First-principles data

RPBE predicts that the CO/RuO2(110) adsorption system with a bare substrate (coverage 0.85 per nm², intact) (remark: the slab's magnetism is unchecked) has a closest bonding distance of adsorbate C to surface Ru of 1.90 angstrom.

optB88-vdW//rev-vdW-DF2 gives AlH2(iPr-amd) adsorbed on Al/Cu-terminated θ-CuAl2(101) (iPr-amd: N,N'-diisopropylacetamidinate) (remark: the same calculation in rev-vdW-DF2 missed its lab check on binding energies) a harmonic Gibbs free energy of adsorption at 10 Pa and 200 °C of 0.09 eV, a harmonic Gibbs free energy of adsorption at 10 Pa and 300 °C of 0.40 eV and a harmonic Gibbs free energy of adsorption at 10 Pa and 400 °C of 0.70 eV.